* aqueous-phase Ta–O bond scission in the Ta2O5 cluster model TaO(OH)2-OTaO(OH)2 by CH3COOH, explicit solvation by 3 further H2O, 1 mol dm⁻³ etchant, mechanism in which the metal first coordinates the new ligand: PBE0-D3(BJ)/SMD//B3LYP-D4 (remark: this method missed its lab check; includes the metal's uptake of water; the metal may hold too few waters; forms with a further bridge, which can be much lower, were left out) free energy of the product complex with respect to the isolated reactants at 25 °C -43.0 kJ/mol
* B2H6 adsorbed on bare CoSi2(111), ending in a Si-Co-Si trilayer, coverage 0.91 per nm², reacted: split into B2H5 (on Co and Si) and H (on Co), 1 B-H bond opened: vdW-DF2 (remark: not checked against measurements; other products may be lower) energy of reactive adsorption from the gas phase, negative for exothermic adsorption 0.10 eV
* first intermediate in the aqueous cleavage of the Si-Si bond of Si(OH)3-SiH2OH (a cluster model of silicon) by OH⁻, 3 further explicit waters, etchant at 1 mol/L, associative path; at this point: adduct: ωB97M-V/SMD//B3LYP-D4 Wiberg bond index of the Si–Si bond to the leaving group 0.83, intrinsic atomic orbital partial charge on the central silicon atom 1.51 e, IAO atomic charge on the departing Si atom 0.67 e
* amorphous SiO2 with a surface Si-CH3 density of 4.1 nm⁻², Ru atom (in O4Ru; bonded to 4 O) of reacted RuO4 (turned into CH3O4Ru (with CH3 from the slab, on Si)), adsorbed at a surface density of 0.69 × 10¹⁴ per cm²: r²SCAN ΔSCF on r²SCAN+rVV10 geometries (remark: its lab check passed, but had no case like this; one small patch, and a learned potential made the glass; its calibration, in a metal, may not carry over; other products may be lower; less sure, as electrons probably drifted into a level that the hole pulls down; functionals disagree widely; less sure for a transition metal in a compound) binding energy E_b of the ruthenium 3d5/2 level with respect to the vacuum level of the surface without adsorbates (calibrated to one measured line) 291.33 eV
* unsupported (100) nanosheet comprising 4 cationic layers of orthorhombic Pca21-ZrO2, polar axis ∥ c, adsorbate-free: PBEsol on r²SCAN+rVV10 geometries (remark: not checked against measurements; it may have no barrier to the lower form; only metastable) specific surface energy (mean of both faces) 1.78 J/m², E − E(bulk monoclinic P21/c) 766.1 meV per cation, magnitude of the vacuum-level step across the film 0.29 eV
* bare RuAl(110) surface, surface Al atom (bonded to 6 Ru and 4 Al, and to Cl of the adsorbate; level with the adsorbate-free surface's top heavy atom) beside reacted AlMe2Cl (split into C2H6Al (on Ru) and Cl (on Al and Ru)), adsorbed at a surface density of 1.00 × 10¹⁴ per cm²: PBEsol ΔSCF on r²SCAN+rVV10 geometries (remark: its lab check passed, but had no case like this; its calibration, in a metal, may not carry over; other products may be lower) Al 2p3/2 core-level binding energy relative to E_F (calibrated against one experimental peak) 72.43 eV
* post-perovskite NaIrO3, r2SCAN-optimized geometry with lattice parameters a < c < b: r²SCAN + Boltzmann transport with a constant relaxation time (remark: this method missed its lab check on Hall coefficients for a constant mean free path; so anisotropic that a polycrystal's value can lie far from the mean; numerically unsure, as it hardly conducts in one direction) 295 K ordinary Hall coeff. (low field, B along a, − for electrons, + for holes) -4.23 ×10⁻¹⁰ m³/C, ordinary Hall coefficient R_0 at 295 K in a weak field parallel to b (negative for electron-like carriers) -1.54 ×10⁻¹⁰ m³/C, ordinary weak-field Hall coefficient at 295 K with the field along the c axis (negative for electron-like carriers) 0.591 ×10⁻¹⁰ m³/C, low-field ordinary Hall constant at 295 K, averaged over field directions (positive if hole-like) -1.72 ×10⁻¹⁰ m³/C
* TiC in Fm-3m, dissolved Ni, rich limits set by the pure elements or spontaneous vacancies, ignoring other compounds: r²SCAN (remark: not checked against measurements) activation energy for interstitial diffusion at equilibrium under Ti-rich conditions, referenced to the most stable site 3.58 eV, activation energy for interstitial diffusion at equilibrium under C-rich conditions, referenced to the most stable site 3.66 eV
* bare NiAl(110), surface Al atom (bonded to 6 Ni and 3 Al, and to Cl of the adsorbate; 0.1 Å above the adsorbate-free surface's top heavy atom; one of 4 alike) beside intact adsorbed TiCl4, coverage 1.08 per nm²: r²SCAN+rVV10 smallest bonded Al–Ni distance 2.47 Å, largest bonded Al–Ni distance 2.63 Å, smallest bond length d(Al–Al) 2.87 Å, maximum bond distance r_max(Al–Al) 3.01 Å, aluminum–chlorine bond distance to the adsorbate 2.44 Å
* 4H-silicon carbide, Vac_{C}-Ti_{Si}, 4H polytype, charge -1, spin 1/2, on the hexagonal site of C and the quasi-cubic site of Si, about Cs symmetry, nucleus: C with 4 Si at 1.88 to 1.93 Å, 3.42 Å from the atom with the most spin, mean of 2 alike: HSE06 smallest-magnitude principal value of the ¹³C hyperfine tensor 41.4 MHz, ¹³C hyperfine principal value A_2 (intermediate in magnitude) 41.7 MHz, largest-magnitude principal component of the carbon-13 HFC tensor 59.1 MHz, core-polarization contribution to the ¹³C isotropic hyperfine coupling constant -5.46 MHz
* adsorbed layer of Al atoms on Mo(111), lateral cell area: 1.2 nm²: rev-vdW-DF2 (remark: lies above a mixture of thinner and denser layers in rev-vdW-DF2) φ (coverage 2.5 nm⁻²) 4.46 eV, mean net charge per adsorbate from Bader analysis, coverage 2.5 per nm² 0.42 e
* aqueous conversion of [TaO(OH)3(H2O)2] (distorted octahedral, singlet) to [Ta(OH)5(H2O)] (octahedral, singlet), atom balance closed with H2O(liq): LC-ωPBE-D3(BJ)/SMD//B3LYP-D4 with no outer waters (remark: not checked against measurements) standard Gibbs energy change at 25 °C -8.1 kJ/mol
* reaction RhCp(CO)2(g) + 23/12 O2(g) → Rh(s) + 2/3 CpH(g) + 5/3 CO2(g) + 2 CO(g) + 1/2 H2O(g): optB88-vdW//rev-vdW-DF2 (remark: this method missed its lab check, putting depositions too far uphill) ZPE-uncorrected reaction energy (electronic energies only) -6.75 eV, thermodynamic driving force as ΔG of reaction at 200 °C, each gas at 1 bar -8.03 eV, thermodynamic driving force as ΔG of reaction at 300 °C, each gas at 1 bar -8.29 eV, thermodynamic driving force as ΔG of reaction at 400 °C, each gas at 1 bar -8.54 eV
* cyclo[C(CH3)CH2CH2CH2CH]* + * → cyclo[C(CH3)CH2CH2CHCH]* + H* over Ru(0001): rev-vdW-DF2 breaking C-H bond distance at the TS 1.49 Å, magnitude of the imaginary frequency at the transition state in the rigid-slab approximation 842 cm⁻¹, Q_ads^TS (Bader, net) -0.30 e, ZPE difference between transition state and initial state -0.13 eV
* monoclinic HfO2 in P21/c, Os on Hf's site, net spin 2 μB at charge +2 and 3 μB at charge +1: r²SCAN (remark: a lower electronic state was found; such energies were too low in their lab check) vertical emission energy for radiative electron capture at charge state +2 2.20 eV
* Ga-Zn-O in the amorphous phase (Ga:Zn at. ratio 1:1), O atom (bonded to 3 Ga at 1.80 to 1.88 Å), undefected host, quenched structure no. 2: r²SCAN with semicore states (remark: such values missed their lab check; a learned potential made the glass) C_Q(¹⁷O) 4.60 MHz
* α-aluminium oxide in R-3c, No. 167, Vac_{Al} defect, charge 0, spin 3/2, about C3 symmetry, nucleus: Al with 6 O at 1.85 to 1.97 Å, 4.0 Å from the atom with the most spin, mean of 3 alike: HSE06 (remark: the ground state is unsure; the isotropic part lacks core polarization) ²⁷Al Fermi contact coupling A_iso 1.52 MHz, ²⁷Al dipolar hyperfine coupling b (A_∥ = a_iso + 2b) 0.66 MHz
* AlN(10-10), with one NH2 on each top Al and one H on each top N, after adsorbing 6.5 HCl per nm², reaction HCl(g) → HCl(surface, split or whole), A = 0.93 nm² per surface cell: rev-vdW-DF2//r²SCAN+rVV10 (remark: not checked against measurements) coverage-averaged reaction energy, 0 → this coverage -1.35 eV, mean energy change of the reaction on going from 4.3 nm⁻² to this coverage -1.19 eV
* amorphous indium gallium zinc oxide with an atomic ratio of In:Ga:Zn = 4:2:3, In atom (bonded to 5 O; 3.86 Å from the defect) at an O vacancy holding two H (charge +2; as one H on metal and a hydroxyl; the missing O was bonded to 3 In; nearest metals In at 2.1 Å, In at 2.5 Å, Zn at 2.8 Å, In at 2.9 Å and Zn at 3.4 Å): HSE06 on r²SCAN geometries (remark: such values missed their lab check, which had only other elements; a learned potential made the glass) indium-115 quadrupolar coupling C_Q 172 MHz
* oxygen vacancy (V_O) in the vicinity of the Al2O3/GaN(0001) interface, Al2O3/GaN interface #2 (N-polar, (000-1)), 3.8 Å on the amorphous Al2O3 side, bonded to 4 Al: TASK (remark: one site in one model; one charge is only metastable; the glass itself may hold the carrier; not converged with the cell's size; a lower structure may be missing; the same calculation in HSE06 missed its lab check) thermodynamic charge transition level ε(+2/+1) referenced to the GaN valence band maximum 3.52 eV, thermodynamic charge transition level ε(+2/0) referenced to the GaN valence band maximum 3.17 eV
* gaseous Sn(iPr)4: PBE0-D3(BJ) dipole moment of the molecule, μ 0.15 D, HOMO level -6.65 eV, calculated HOMO–LUMO gap 6.40 eV, ZPE 978.1 kJ/mol, entropy at 298 K and standard pressure 612 J/(mol K), calculated harmonic wavenumber of the strongest IR absorption band 3014 cm⁻¹
* an isolated pair of neutral Se and Sn atoms, lowest electronic state found: scalar-relativistic r²SCAN energy spacing of the two most stable electronic configurations identified at an interatomic distance of 0.3 Å 0.19 eV, energy spacing of the two most stable electronic configurations identified at an interatomic distance of 0.4 Å 0.10 eV, energy spacing of the two most stable electronic configurations identified at an interatomic distance of 0.45 Å 0.21 eV, energy spacing of the two most stable electronic configurations identified at an interatomic distance of 0.5 Å 0.70 eV, energy spacing of the two most stable electronic configurations identified at an interatomic distance of 0.6 Å 0.42 eV, energy spacing of the two most stable electronic configurations identified at an interatomic distance of 0.7 Å 0.15 eV
* underdense amorphous InGaZnO4 of density 5.53 g/cm³, In atom (bonded to 5 O; 2.66 Å from the defect) at interstitial H (charge +1; as a hydroxyl; nearest metals Ga at 2.5 Å, In at 2.7 Å, In at 2.7 Å, In at 2.8 Å and Zn at 3.1 Å): r²SCAN (remark: not checked against measurements; a learned potential made the glass; without the cell's charged background, about 0.2 eV higher per unit of positive charge; with the core hole its sign may differ) initial-state contribution to the In 1s binding energy shift from the average over In atoms in the defect-free film 0.19 eV, In 1s BE shift (initial state only, same atom, defective minus pristine) 0.14 eV
* CaSi (calcium monosilicide) in Cmcm, No. 63, Vac_{Si} defect: r²SCAN + defect scattering theory (remark: not checked against measurements) isotropic average of the dilute-limit defect resistivity per at.% 57.2 μΩ cm per at.%, residual resistivity increase per at.% of defects along [100], dilute limit 41.1 μΩ cm per at.%, residual resistivity increase per at.% of defects along [010], dilute limit 102 μΩ cm per at.%, c-axis residual resistivity per atomic percent in the dilute limit 28.3 μΩ cm per at.%
* bare TiN(100) surface, reaction [C5H7O2]* + Ru(PhEt)(Et-chd) → [C5H7O2]Ru(PhEt)* + Et-chd (Ru(PhEt)(Et-chd) = (1-ethyl-1,4-cyclohexadiene)(ethylbenzene)ruthenium) at a full inhibitor layer of acetylacetone (enol) (bound by Hacac → C5H7O2* + ½ H2; 3.4 per nm²), slab cell with a surface area of 1.78 nm²: optB88-vdW//r²SCAN+rVV10 (remark: not checked against measurements; from a constrained structure, not a true saddle) TS energy relative to separated reactants 4.34 eV, activation barrier relative to the adsorbed state 5.23 eV
* zincblende indium(III) phosphide, Na_{In} defect, defect charge -2, concentration 1e20 cm⁻³, carrier-phonon scattering not included: r²SCAN + T-matrix and Boltzmann transport (remark: this method missed its lab check on dopants that give free carriers; the defect's scattering is probably a little low) lattice thermal conductivity κ_L at 300 K including only the force-constant perturbation of the defect 20.7 W/(m K)
* t-phase HfO2 (space group P42/nmc) with 6.25 cation% Ti, coherent with the (111) plane of the polar phase at 0% biaxial strain, in its own most stable orientation, one SQS supercell (Hf30Ti2O64): r²SCAN (remark: not checked against measurements) min(a_pc, b_pc, c_pc) 5.062 Å, intermediate pseudocubic lattice parameter 5.068 Å, longest pseudocubic lattice parameter 5.235 Å
* Ge(100)-(2×1)-H phase with all dimers doubly occupied as H–Ge–Ge–H, band of the Ge-H stretch of GeH bonded to three Ge (3 modes per cell) at the reacting site after the step Ge-H* + Hf(NMe2)4 → Ge-Hf(NMe2)3* + HNMe2, A_cell = 1.3 nm²: rev-vdW-DF2 (remark: not checked against measurements; the product may have lower forms) surface-normal component of the infrared intensity per cell 62 km/mol
* tetragonal polymorph of ZrO2 (P42/nmc) with 3.12% of its cation sites taken by In and 3.12% by Nb, 0 GPa, Zr30InNbO64 quasirandom supercell, single configuration: r²SCAN+rVV10 calculated density 6.122 g/cc, effective frequency of the polar phonons 200 cm⁻¹
* H-terminated Si(001)-(2×1) except at the reaction site, reaction SiH3CH3(g) → SiH3* + CH3* (dissociative adsorption) at neighbouring atoms of two dimers in one row (bare Ge and bare Ge), lateral cell area of 2.36 nm²: transition-state theory on HSE06-D3(BJ)//r²SCAN+rVV10 (remark: r2SCAN+rVV10 missed its lab check on barriers) common logarithm of the barrier-crossing frequency per free site, in s⁻¹, from the gas at 1 Torr and 400 °C -3.2, common logarithm of the barrier-crossing frequency per free site, in s⁻¹, from the gas at 1 Torr and 600 °C -2.1, common logarithm of the barrier-crossing frequency per free site, in s⁻¹, from the gas at 1 Torr and 800 °C -1.3, common logarithm of the barrier-crossing frequency per free site, in s⁻¹, from the gas at 1 Torr and 1000 °C -0.8, log k (base 10, s⁻¹) referenced to the adsorbed state, T = 400 °C 3.5, log k (base 10, s⁻¹) referenced to the adsorbed state, T = 600 °C 5.4
* H-passivated Si0.75Ge0.25(001)-(2×1) strained to the Si lattice constant (−1.0%), reaction SiCl2(g) + H* → SiHCl2* (insertion in a surface bond) at a surface Si atom, lateral cell area of 2.36 nm²: r²SCAN+rVV10 (remark: one random arrangement of the alloy) d(Si–Si) at the TS (bond formed) 2.34 Å, R(Si-H) in the transition-state geometry, new bond 1.67 Å, d(Si–H) at the TS (bond cleaved) 1.83 Å, lower-bound estimate of the transition structure's imaginary frequency 340 cm⁻¹
* beta-Ga2O3 in C2/m, interstitial Ti, in the growth that favours it most, with chemical potentials relative to the elements of -3.27 eV for Ti: r²SCAN with HSE06 band edges (remark: a lower state may be missing; an unsure finite-size correction; not checked against measurements) energy of formation for net charge +4 with the electron chemical potential at the VBM -8.51 eV, energy of formation for net charge +3 with the electron chemical potential at the VBM -5.45 eV, formation energy with the Fermi level at midgap -0.12 eV